First-principles data

Task: estimate the r2SCAN meta-GGA result for NbPd6Sb in P4/mmm.
Answer: mean atoms-in-molecules (AIM) charge on Nb 1.53 e, mean atoms-in-molecules (AIM) charge on Pd -0.33 e and mean atoms-in-molecules (AIM) charge on Sb 0.42 e

Task: estimate the r2SCAN meta-GGA result for GeSe in R3m.
Answer: mh (∥ ab) 0.24 m0 and hole eff. mass (c direction) 0.56 m0

Q: What does r2SCAN meta-GGA give for WPt3 in Pmmn?
A: The mean atoms-in-molecules (AIM) charge on W is 1.43 e and the mean atoms-in-molecules (AIM) charge on Pt is -0.48 e.

Task: estimate the r2SCAN meta-GGA result for Zr4CuSi4 in C2/m.
Answer: unscreened free-electron (Drude) plasma energy 3.13 eV, minimum unscreened ħω_p over polarizations 3.04 eV, ħω of the lowest plasmon 18.02 eV, solar absorptance αs (opaque) 47 %, light transmittance τv of a 10 nm layer 24 % and width of the hyperbolic region 0.00 eV

Q: What does r2SCAN meta-GGA give for CeNiSi in I41md?
A: The rigidity modulus is 30.4 GPa, the Young's modulus is 82.5 GPa, the Poisson's ratio is 0.36, the mass per unit volume is 6.65 g/cm^3, the bulk modulus under hydrostatic loading is 94.5 GPa and the universal elastic anisotropy index is 0.23.

Q: What does r²SCAN+U give for cobalt(III) oxide in Pbca?
A: The hole eff. mass (b direction) is 3.1 m0, the m*h,a is 5.9 m0 and the hole eff. mass (c direction) is 13 m0.

Q: What does r2SCAN meta-GGA give for β-potassium tetrafluoroargentate(II)?
A: The bulk modulus K is 35 GPa.

Q: What does r²SCAN+rVV10 give for KRuH2Br8 in C2/m?
A: The formation energy from the elements is -0.55 eV atom⁻¹.

Q: What does r2SCAN meta-GGA give for Pr8CoGa3 in P63mc?
A: The Vzz at the Co nucleus is 1.53 ×10²¹ V/m², the Co quadrupolar asymmetry parameter ηQ is 0.00, the absolute value of eQV_zz/h at the cobalt nucleus is 15.5 MHz, the frequency of the uppermost Co NQR line is 3.33 MHz, the Vzz at the Ga nucleus is 2.58 ×10²¹ V/m² and the Ga quadrupolar asymmetry parameter ηQ is 0.93.

Task: estimate the r2SCAN meta-GGA result for SrPu4O12 in C2/m.
Answer: cell volume per atom 16.9 Å^3/atom

Task: estimate the r²SCAN+rVV10 result for Tl3Ce3FeSe8 in R-3m.
Answer: 3d-projected electron count per Fe site in the occupied bands 6.1, normalized first moment of the occupied Fe 3d projected density of states about EF -4.78 eV, 4p-projected electron count per Se site in the occupied bands 4.6 and normalized first moment of the occupied Se 4p projected density of states about EF -2.37 eV

Q: What does r2SCAN meta-GGA give for LaPd9Cu3 in C2/m?
A: The L* is 79, the redness (a*) is 2, the b* (CIELAB color) is 1 and the metric chroma C*ab is 2.